Within DFT (r2SCAN), K2 O6 Te1 Ti1 (space group Fm-3m) (keeping the K2HfTeO6 lattice) is found to have a mean electronic relative permittivity of 5.302, a long-wavelength refractive index (mean over directions) of 2.303 and a birefringence (extraordinary less ordinary index) of 0.000. Within DFT (r2SCAN), F6 Ge1 Sr1 (space group Fm-3m) (+1.2% (111) biaxial strain) is found to have a mean electronic relative permittivity of 1.790, a long-wavelength refractive index (mean over directions) of 1.338 and a birefringence (extraordinary less ordinary index) of -0.005. InAl3Sb4 (space group Pmm2) (+0.8% uniaxial strain along [100]) was studied in DFT (PBEsol) (remark: doubtful), where its mean electronic relative permittivity equals 13.11 and its long-wavelength refractive index (mean over directions) equals 3.621. Cd4SSe2Te (space group I-42m) was studied in DFT (PBEsol) (remark: doubtful), where its mean electronic relative permittivity equals 8.068, its mean lattice thermal conductivity at 300 K equals 5.263 W/(m K), its lattice thermal conductivity across the c axis at 300 K equals 5.287 W/(m K), its lattice thermal conductivity along the c axis at 300 K equals 5.216 W/(m K), its mean lattice thermal conductivity at 300 K with a single isotope of each element equals 5.336 W/(m K) and its long-wavelength refractive index (mean over directions) equals 2.840. Within DFT (PBEsol), ordered Na2Se0.75S0.25 (space group Pm-3m) is found to have a mean electronic relative permittivity of 3.868, a mean lattice thermal conductivity at 300 K of 3.267 W/(m K), a mean lattice thermal conductivity at 300 K with a single isotope of each element of 3.292 W/(m K), a long-wavelength refractive index (mean over directions) of 1.967 and a birefringence (extraordinary less ordinary index) of 0.000. Cd2SnSiP4 (space group I-4) was studied in DFT (PBEsol) (remark: doubtful), where its mean electronic relative permittivity equals 11.87 and its long-wavelength refractive index (mean over directions) equals 3.445. Within DFT (PBEsol), H2 La2 S1 Te1 (space group P-3m1) is found to have a mean electronic relative permittivity of 9.045, a long-wavelength refractive index (mean over directions) of 3.007 and a birefringence (extraordinary less ordinary index) of -0.022. Br6 Hf1 Rb2 (space group I4/m) was studied in DFT (PBEsol), where its mean electronic relative permittivity equals 3.509, its long-wavelength refractive index (mean over directions) equals 1.873 and its birefringence (extraordinary less ordinary index) equals -0.002. Within DFT (LDA), CaSnO3 (space group R-3) is found to have a mean electronic relative permittivity of 3.859, a long-wavelength refractive index (mean over directions) of 1.964 and a birefringence (extraordinary less ordinary index) of -0.088. Within DFT (r2SCAN), K2CaGe2S4 (space group C2/m) (remark: doubtful) is found to have a mean electronic relative permittivity of 6.104 and a long-wavelength refractive index (mean over directions) of 2.471. Within r2SCAN+D3(BJ)-ATM, Cs2 I4 Mg1 (space group I4/mmm) is found to have a mean electronic relative permittivity of 3.219, a long-wavelength refractive index (mean over directions) of 1.794 and a birefringence (extraordinary less ordinary index) of -0.026. MgPO3 (space group R-3) was studied in DFT (LDA), where its mean electronic relative permittivity equals 4.988, its long-wavelength refractive index (mean over directions) equals 2.233 and its birefringence (extraordinary less ordinary index) equals -0.077. Al2 Ge1 Se1 (space group I-42d) (+2% (001) biaxial strain) was studied in EV93, where its mean electronic relative permittivity equals 9.690 and its long-wavelength refractive index (mean over directions) equals 3.113. Within AK13, RbK2TlI4 (space group P2/m) is found to have a mean electronic relative permittivity of 2.722 and a long-wavelength refractive index (mean over directions) of 1.650. Within DFT (PBEsol), K1 Na1 O1 (space group P4/nmm) is found to have a mean electronic relative permittivity of 3.221, a long-wavelength refractive index (mean over directions) of 1.795 and a birefringence (extraordinary less ordinary index) of 0.033. Within DFT (PBEsol), RbTlPdF3Br (space group Pm) is found to have a mean electronic relative permittivity of 3.410 and a long-wavelength refractive index (mean over directions) of 1.847. BaSrPb4Te6 (space group C2/m) was studied in DFT (PBEsol) (remark: doubtful), where its mean electronic relative permittivity equals 15.74 and its long-wavelength refractive index (mean over directions) equals 3.968. Rb2NbSeCl5 (space group I4mm) was studied in DFT (r2SCAN), where its mean electronic relative permittivity equals 3.359 and its long-wavelength refractive index (mean over directions) equals 1.833. K2NaLiTeSe (space group I212121) was studied in r2SCAN+D4, where its mean electronic relative permittivity equals 3.794 and its long-wavelength refractive index (mean over directions) equals 1.948. Within DFT (r2SCAN), ordered Sr0.25Ca0.75O (space group P-43m) is found to have a mean electronic relative permittivity of 3.117, a long-wavelength refractive index (mean over directions) of 1.766 and a birefringence (extraordinary less ordinary index) of 0.000. Within r2SCAN+D3(BJ), B1 Bi1 Ga3 P3 (space group Amm2) (remark: doubtful) is found to have a mean electronic relative permittivity of 11.96 and a long-wavelength refractive index (mean over directions) of 3.459. Within DFT (PBEsol), BaCd2O3 (space group Immm) (remark: doubtful) is found to have a mean electronic relative permittivity of 5.975 and a long-wavelength refractive index (mean over directions) of 2.444. Within r2SCAN+D3(BJ)-ATM, Na2LiInBr2Cl4 (space group P1) (+1.6% uniaxial strain along [100], other dimensions held) is found to have a mean electronic relative permittivity of 2.705 and a long-wavelength refractive index (mean over directions) of 1.645. Within DFT (PBEsol), K2MgCdAs2 (space group P-4m2) (remark: doubtful) is found to have a mean electronic relative permittivity of 9.980, a mean lattice thermal conductivity at 300 K of 2.244 W/(m K), a lattice thermal conductivity across the c axis at 300 K of 2.870 W/(m K), a lattice thermal conductivity along the c axis at 300 K of 0.993 W/(m K), a mean lattice thermal conductivity at 300 K with a single isotope of each element of 2.265 W/(m K) and a long-wavelength refractive index (mean over directions) of 3.159.